Simulation summary

InGaZnO4 in a low-density amorphous state at 5.53 g/cm³, O atom (bonded to 2 In and 2 Ga; 2.80 Å from the defect) at an O vacancy holding one H (charge +1; as H on metal; the missing O was bonded to 3 In and 1 Ga; nearest metals Ga at 1.9 Å, In at 2.2 Å, In at 2.4 Å, In at 2.6 Å and Zn at 3.3 Å) by LAK on r2SCAN geometries (remark: such values missed their lab check; a learned potential made the glass; includes a lasting rearrangement of the glass) => quadrupole coupling C_Q of ¹⁷O 3.22 MHz